Calculated properties

Q: What does r2SCAN meta-GGA give for NdMnTi2O6 (P42/nmc)?
A: The density is 5.79 g/cm³, the energy above competing phases is 32 meV/atom and the states at Fermi level is 0.23 per eV per atom.

Task: estimate the r2SCAN meta-GGA result for orthorhombic YCoAl (Pnma).
Answer: bulk modulus 84 GPa

Task: estimate the r2SCANh result for NaBi3Ge5O14(SO4) (P1).
Answer: energy of formation -1.60 eV per atom

Q: What does r2SCAN+rVV10 give for the (105) face of tetragonal Th₂GeSe (I4₁/amd)?
A: The work function is 3.01 eV.

Task: estimate the r2SCAN meta-GGA result for cubic OsTeS (P2₁3) (elements: metals).
Answer: energy of the cheapest swap of two unlike atoms 4.37 eV

Task: estimate the r2SCAN meta-GGA result for the (10-13) surface of Sc2TiCO2 (P63/mmc).
Answer: surface energy 1.53 J/m²

Task: estimate the HSE06 hybrid DFT result for monoclinic Rh₂SnTe (P2₁/m).
Answer: computed band gap 0.00 eV

Q: What does HSE06 hybrid DFT give for monoclinic SrSi₄O₉ (C2)?
A: The computed least direct gap is 6.61 eV.

In the lab, InS (orthorhombic, Pnnm) shows a band gap of 1.9 eV.
Task: estimate the GW (G0W0 from r2SCAN) result for InS (P63/mmc) (start: r²SCAN).
Answer: computed band gap 1.94 eV

Task: estimate the HSE06 hybrid DFT result for hexagonal LiSr₂AsSe (P6₃/mmc).
Answer: computed least direct gap 2.60 eV and computed band gap with spin-orbit coupling 1.94 eV

Q: What does r2SCAN meta-GGA give for cubic TlMgF₃ (thallium magnesium fluoride) (Pm3̄m)?
A: The volume is 13.6 Å³ per atom.

Task: estimate the HSE06 hybrid DFT result for SrGeN2 (I-42d).
Answer: computed band gap 3.91 eV

Q: What does r2SCAN meta-GGA give for a neutral missing N atom in trigonal Na₃W₇N₁₂ (P3̄1m) (N-rich)?
A: The defect formation energy is 1.37 eV.

Task: estimate the r2SCAN meta-GGA result for the (001) face of tetragonal In₂P₃N₇ (P4̄2₁m).
Answer: surface energy 1.67 J/m²

Task: estimate the r2SCAN meta-GGA result for tetragonal PtGe₃O₈ (P4̄2₁m).
Answer: shear modulus 122 GPa and Young's modulus 316 GPa

Q: What does r2SCAN+D4 give for trigonal La₄Bi₂Te₃ (P3̄m1)?
A: The bulk modulus is 27 GPa.

Q: What does r2SCAN meta-GGA give for tetragonal Ta₅Cr₂C₅ (I4/mmm) (no spin)?
A: The density is 13.09 g/cm³, the cohesive energy is 7.60 eV/atom and the states at Fermi level is 0.441 per eV per atom.

Task: estimate the r2SCAN meta-GGA result for monoclinic Na₉CaZr₂₄N₃₆ (Pm).
Answer: bulk modulus 133 GPa

Task: estimate the r2SCAN meta-GGA result for ThSiSe (I4/mmm).
Answer: energy of formation -1.35 eV per atom

Q: What does r2SCAN meta-GGA give for HoNi4As2 (P42/mnm)?
A: The energy of formation is -0.66 eV per atom.

Q: What does r2SCAN meta-GGA give for triclinic Sr₄La₅In₅Ta₂O₂₄ (P1̄)?
A: The density is 6.89 g/cm³ and the energy above competing phases is 36 meV/atom.

Q: What does r2SCAN meta-GGA give for the (102) face of tetragonal LaNi₂SbP (P4/nmm) (no spin)?
A: The work function is 4.00 eV.

Task: estimate the DFT-LDA result for monoclinic Mg₅Ag₉ (Cm).
Answer: shear modulus 36 GPa and Young's modulus 95 GPa

Task: estimate the r2SCAN+DMFT at 600 K with a fixed double counting, paramagnetic result for cubic Co₃PtN (Pm3̄m) (double counting: fixed, kelvin: 600).
Answer: paramagnet's gap by DMFT 0.0 eV